Computed values

A 2D slab of GaTe (gallium monotelluride) was studied in GGA-PBE, where its ionisation energy equals 4.94 eV.
Within HSE03, Ge2STe [Cm] is found to have a calculated band gap of 0.82 eV.
The (010) face of GaAl2N3 [Imm2, No. 44] (14.1 Å film) was studied in BLYP, where its ionisation energy equals 5.38 eV.
Within rev-vdW-DF2, a V_{Se}× center (next to 3 Nb) in NbWSe2Te2 [P3m1, No. 156] (24-atom cell) is found to have a N(E) within ~0.4 eV of E_F of 0.304 states/eV per atom.